Computed values

Formula, Space group, System, Theory, Remark, Nb 3d BE shift referenced to the niobium-on-tungsten defect with charge -1 [eV], Initial-state contribution to the Nb 3d core-level shift relative to substitutional Nb on the W site in charge state -1 [eV], Final-state component of the Nb 3d CLS (vs. Nb_W with q = -1) [eV]
tungstenite (tungsten disulphide), P6_3/mmc, "Nb_{W}–H_{i} pair, 2H polytype, at the measured lattice, charge 0, atom: Nb with 1 H at 1.90 Å and 6 S at 2.43 to 2.47 Å, part of the defect", r2SCAN ΔSCF, "such values missed their lab check, which had only other elements", 0.81, 0.77, 0.04